{"compound": "As vacancy near the interface of Al2O3 on As-terminated GaAs(001)", "system": "3.6 Å into the GaAs from interface 1, the upper As-terminated (001) face of GaAs against Al2O3, at a site bonded to 4 Ga", "method": "HISS", "remark": "one site in one model; the defect moves or rebonds away from this site; not converged with the cell's size; the same calculation in HSE06 missed its lab check", "ε(-1/-3) − E_VBM, GaAs [eV]": 1.36}